DFT results

- gas-phase electron-impact dissociative ionization e + TiOI → TiI⁺ + O + 2e: PBE0-D3(BJ)//ωB97X-D3(BJ) (remark: not checked against measurements) thermochemical threshold energy at 0 K 13.68 eV
- amorphous InGaZnO4 generated with a cooling rate of 270 K/ps, O atom (bonded to 3 In and 1 Zn; 3.20 Å from the defect) at an O vacancy (charge +2; the missing O was bonded to 3 In; nearest metals In at 2.3 Å, In at 2.5 Å, In at 2.7 Å, In at 3.2 Å and Ga at 3.5 Å): LAK on r²SCAN geometries (remark: such values missed their lab check; a learned potential made the glass) quadrupole coupling C_Q of ¹⁷O -2.27 MHz
- InSb (F-43m), antiphase domain boundary on (110), laterally displaced from the ideal geometry, in-plane biaxial strain ε = −2%, periodic faults 30 Å apart: HSE06 on r²SCAN geometries (remark: not checked against measurements; the cell has little or no gap) theoretical band gap narrowing 0.094 eV, valence band edge relative to the perfect crystal's 0.053 eV, conduction band edge relative to the perfect crystal's -0.041 eV, theoretical band gap without the fault 0.320 eV
- Ti2N (P42/mnm), Sn on Ti's site, rich limits set by the pure elements or spontaneous vacancies, ignoring other compounds: r2SCAN (remark: not checked against measurements) solution energy (Ti-rich, Sn from bulk Sn) 4.04 eV, solution energy (N-rich, Sn from bulk Sn) 1.84 eV
- gaseous SiBrI3⁻, doublet, anion of: bromotriiodosilane: ωB97X-D3(BJ) Hirshfeld charge on the Si atom 0.08 e, Hirshfeld charge on the Br atom -0.21 e, least positive Hirshfeld charge on one I atom -0.32 e, most positive Hirshfeld charge on one I atom -0.22 e, Hirshfeld spin population on the Si atom 0.33, Hirshfeld spin population on the Br atom 0.04
- polar o-phase HfO2 (Pca2_1) doped with Sc on 6.25% of cation sites, with 1.56% of the O sites vacant for charge compensation and a further 1.56% vacant uncompensated, mechanically free, single Hf30Sc2O62 SQS, monodomain, long axis as 1, polarization as 3, sign of P taken from the fluorite reference: HSE06 (remark: not checked against measurements) piezoelectric constant e33 -1.22 C/m², piezoelectric constant e31 -1.54 C/m², piezoelectric constant e32 -1.22 C/m², piezoelectric constant e15 -0.25 C/m², piezoelectric constant e24 0.55 C/m²
- F-terminated amorphous Al2O3 (7.2 F nm⁻²), surface Al atom (bonded to F and 4 O, and to F of the adsorbate; 3.3 Å below the adsorbate-free surface's top heavy atom) beside intact adsorbed BF3, adsorption density 0.90 nm⁻²: PBEsol ΔSCF on r²SCAN+rVV10 geometries (remark: its lab check passed, but had no case like this; one small patch, and a learned potential made the glass; the surface is metastable, as it has a lower form; its calibration, in a metal, may not carry over; a bond of the surface opens) core-level Al 2p3/2 binding energy (from the vacuum level of the adsorbate-free surface, calibrated to one measured line) 81.24 eV
- amorphous In-Ga-Zn oxide (In:Ga:Zn = 5:1:3), Zn atom (with a share of the trapped electrons; neighbours O at 2.00, 2.05 and 2.46 Å; nearest metal Zn at 2.51 Å; 1.84 Å from the defect) at an O vacancy (charge 0; the missing O was bonded to 2 In and 2 Zn; nearest metals Zn at 1.7 Å, Zn at 1.8 Å, In at 2.4 Å, In at 2.7 Å and Zn at 2.7 Å): r²SCAN ΔSCF (remark: not checked against measurements; a learned potential made the glass) core-level Zn 2p binding-energy shift (relative to its element's mean in the defect-free film) 0.22 eV